DFT results

51R-SiC (R3m), +3.6% uniaxial strain along [0001] by r2SCAN → E_strain 22.39 meV/atom, tension-positive uniaxial stress 18.91 GPa
Sn2HgSeTe2 (Imm2) by PBEsol → formation energy per atom -0.2 eV per atom
TiAu2Al (P4/mmm) by SevenNet-l3i5 (machine-learned potential) (remark: doubtful: it relaxed to a cell whose proportions differ from the given one's by over 8%) → mean atomic volume 17 Å³ per atom
ordered W1.5Mo1.5Pt (P-4m2) by r2SCAN → mean atomic volume 16 Å³ per atom